Calculated properties

formula, case, method, remark, result
O vacancy near the interface of HfO2/SiO2 on Si(001) (model 2), "0.5 Å into the amorphous SiO2 from interface 1, the upper (001) face of Si against SiO2, total charge 0, reaction: Si-Si + H2O → Si-OH + H-Si", HSE06 + transition-state theory with a kT/h prefactor, one path at one site in one model; the bonds that change differ from those named; not checked against measurements, log10 of the zero-point-corrected forward rate per second (at 125 °C) -17.6; log10 of the zero-point-corrected forward rate per second (at 400 °C) -4.9; log10 of the zero-point-corrected reverse rate per second (at 125 °C) -16.4; log10 of the zero-point-corrected reverse rate per second (at 400 °C) -4.2
oxygen vacancy near the interface of nitridation-treated SiO2 on the polar surfaces of 4H-SiC, "2.3 Å into the amorphous SiO2 from interface 1, the Si face, (0001), of 4H-SiC against nitrided SiO2, total charge 0, reaction: among the atoms of Si-Si + HF, a step that breaks Si-Si and F-H and forms Si-H, Si-H and Si-F", r²SCAN+rVV10 + transition-state theory with a kT/h prefactor, one path at one site in one model; a more direct path may be much lower; not checked against measurements, log10 of the zero-point-corrected forward rate per second (at 125 °C) -6.4; log10 of the zero-point-corrected forward rate per second (at 400 °C) 1.7; log10 of the zero-point-corrected reverse rate per second (at 125 °C) -4.4; log10 of the zero-point-corrected reverse rate per second (at 400 °C) 2.9
an O vacancy near the interface of SiO2 on relaxed Si0.25Ge0.75(001), "0.1 Å into the Si0.25Ge0.75 from interface 1, total charge +1, reaction: Si-H-Si → Si-Si + H on a nearby anion", HSE06 + transition-state theory with a kT/h prefactor, one path at one site in one model; not checked against measurements, log10 of the zero-point-corrected forward rate per second (at 125 °C) -10.5; log10 of the zero-point-corrected forward rate per second (at 400 °C) -0.7
dangling bond of C3≡Si• type near the Al2O3/4H-SiC(0001) interface, "0.9 Å into the 4H-SiC from interface 1, the Si face, (0001), of 4H-SiC against Al2O3, total charge 0, reaction: Si-H → bare Si + H on a nearby anion", r²SCAN + transition-state theory with a kT/h prefactor, one path at one site in one model; the same calculation in HSE06 missed its lab check, log10 of the zero-point-corrected forward rate per second (at 125 °C) -16.4; log10 of the zero-point-corrected forward rate per second (at 400 °C) -4.2
pristine Si-N bond near the interface of nitrided SiO2 on the Si(110) substrate, "0.2 Å into the amorphous SiO2 from interface 1, total charge 0, reaction: Si-N + H2 → Si-H + H-N", RPBE + transition-state theory with a kT/h prefactor, one path at one site in one model; may include a change elsewhere in the stack; not checked against measurements, log10 of the zero-point-corrected forward rate per second (at 125 °C) 0.6; log10 of the zero-point-corrected forward rate per second (at 400 °C) 5.8; log10 of the zero-point-corrected reverse rate per second (at 125 °C) -7.6; log10 of the zero-point-corrected reverse rate per second (at 400 °C) 1.0